According to r2SCAN meta-GGA, CaZrPb2O6 (F-43m) (on the lattice of CaTiPb2O6) has an energy at which optical absorption first reaches 10 per micrometre of 4.425 eV, a reflectance R at λ = 589 nm of 16.05 %, an index of refraction n for 589 nm light of 2.337, a k at 589 nm of 0.000, an index of refraction n for 193 nm light of 2.091 and a k at 193 nm of 1.444.
According to r2SCAN+rVV10, PtHfS3Te (P3m1, no. 156) (uniaxial strain ∥ [0001]: +1.5%) has an energy at which optical absorption first reaches 10 per micrometre of 1.458 eV, a reflectance R at λ = 589 nm of 37.09 %, an index of refraction n for 589 nm light of 3.497, a k at 589 nm of 1.418, an index of refraction n for 193 nm light of 2.314 and a k at 193 nm of 2.010.
At the r2SCAN meta-GGA level, rock-salt SnTe (Fm-3m) (+0.5% uniaxial strain along [111]) shows an energy at which optical absorption first reaches 10 per micrometre of 0.739 eV, a reflectance R at λ = 589 nm of 72.31 %, an index of refraction n for 589 nm light of 2.949, a k at 589 nm of 5.197, an index of refraction n for 193 nm light of 1.580 and a k at 193 nm of 1.667. In experiments on unstrained SnTe (rock salt, Fm-3m), the refractive index is 6.5 (300 K).
At the HSE06 hybrid DFT level, Mg2ZnCdO4 (C2/m) shows an energy at which optical absorption first reaches 10 per micrometre of 4.558 eV, a reflectance R at λ = 589 nm of 9.711 %, an index of refraction n for 589 nm light of 1.905, a k at 589 nm of 0.000, an index of refraction n for 193 nm light of 2.129 and a k at 193 nm of 0.447.
At the r2SCAN+D3(BJ) level, AlAsSiS (P3m1, no. 156) (-0.5% isotropic strain within the (0001) plane) shows an energy at which optical absorption first reaches 10 per micrometre of 2.921 eV, a reflectance R at λ = 589 nm of 26.60 %, an index of refraction n for 589 nm light of 3.130, a k at 589 nm of 0.000, an index of refraction n for 193 nm light of 2.543 and a k at 193 nm of 2.188.
At the HSE06 hybrid DFT level, AlHg2CuTe4 (Pmn2_1, no. 31) (uniaxial strain ∥ [100]: -1%) shows an energy at which optical absorption first reaches 10 per micrometre of 2.264 eV, a reflectance R at λ = 589 nm of 31.55 %, an index of refraction n for 589 nm light of 3.532, a k at 589 nm of 0.318, an index of refraction n for 193 nm light of 1.826 and a k at 193 nm of 2.288.
At the DFT (PBEsol) level, magnesium pyroarsenate (Mg2As2O7) (C2/m, no. 12) (in the unit cell of Mg2Ta2O7) shows an energy at which optical absorption first reaches 10 per micrometre of 3.676 eV, a reflectance R at λ = 589 nm of 10.84 %, an index of refraction n for 589 nm light of 1.982, a k at 589 nm of 0.001, an index of refraction n for 193 nm light of 1.823 and a k at 193 nm of 0.298.
At the evGW0@PBEsol level, Pb2BaTe3 (P-3m1, no. 164) shows an energy at which optical absorption first reaches 10 per micrometre of 2.291 eV, a reflectance R at λ = 589 nm of 40.66 %, an index of refraction n for 589 nm light of 4.517, a k at 589 nm of 0.115, an index of refraction n for 193 nm light of 0.994 and a k at 193 nm of 1.163.
According to DFT (PBEsol), Ag3LiNa2C6 (R32, no. 155) (remark: doubtful: two programs disagree under PBEsol) has an energy at which optical absorption first reaches 10 per micrometre of 2.771 eV, a reflectance R at λ = 589 nm of 15.54 %, an index of refraction n for 589 nm light of 2.301 and a k at 589 nm of 0.000.
At the MN15-L level, Zr3HfO8 (I-42m, no. 121) (+1.5% isotropic strain within the (100) plane) shows an energy at which optical absorption first reaches 10 per micrometre of 5.276 eV, a reflectance R at λ = 589 nm of 14.38 %, an index of refraction n for 589 nm light of 2.222, a k at 589 nm of 0.000, an index of refraction n for 193 nm light of 3.020 and a k at 193 nm of 0.735.
At the GAM level, ScNaTe2 (R-3m, no. 166) shows an energy at which optical absorption first reaches 10 per micrometre of 1.453 eV, a reflectance R at λ = 589 nm of 36.74 %, an index of refraction n for 589 nm light of 3.282, a k at 589 nm of 1.555, an index of refraction n for 193 nm light of 1.508 and a k at 193 nm of 1.548.
According to mBEEF, NaCl-type magnesium telluride (uniaxial strain ∥ [001]: -0.5%) has an energy at which optical absorption first reaches 10 per micrometre of 2.991 eV, a reflectance R at λ = 589 nm of 25.92 %, an index of refraction n for 589 nm light of 3.075, a k at 589 nm of 0.000, an index of refraction n for 193 nm light of 1.745 and a k at 193 nm of 2.782.